Compound, Symmetry, Method, Result
triclinic Rb3LiCo2F9, P-1, r2SCAN+U, E_form -2.72 eV atom⁻¹
tetragonal YSc3Zn4, P4/mmm, DFT (r2SCAN), electron occupation of the 4d subshell per yttrium atom 2.8; EF-referenced center of mass of the occupied Y 4d partial DOS -1.85 eV; electron occupation of the 3d subshell per scandium atom 2.1; EF-referenced center of mass of the occupied Sc 3d partial DOS -1.55 eV; electron occupation of the 3d subshell per zinc atom 9.9; EF-referenced center of mass of the occupied Zn 3d partial DOS -7.23 eV